TASK predicts that interstitial H near the interface of Si3N4 on the polar faces of GaN (2.3 Å into the GaN from interface 1, the Ga face, (0001), of GaN against Si3N4, bonded to 1 N at charge +1, bonded to 2 Ga at charge -1) (remark: one site in one model; one charge is only metastable; the same calculation in HSE06 missed its lab check) has a thermodynamic charge transition level ε(+1/0) referenced to the GaN valence band maximum of 3.43 eV. HISS gives an O vacancy with 2 N in place of 2 O beside it near the interface of Al2O3 on GaN(0001) (0.8 Å into the amorphous Al2O3 from interface 1, the Ga face, (0001), of GaN against Al2O3) (remark: one site in one model; a metastable level in HSE06; involves a charge at which two N have bonded as N2 or its anion; the defect moves or rebonds away from this site; includes a wider rearrangement of the stack; the same calculation in HSE06 missed its lab check) a thermodynamic charge transition level ε(+3/+2) referenced to the GaN valence band maximum of 1.93 eV and a thermodynamic charge transition level ε(+2/+1) referenced to the GaN valence band maximum of 2.22 eV.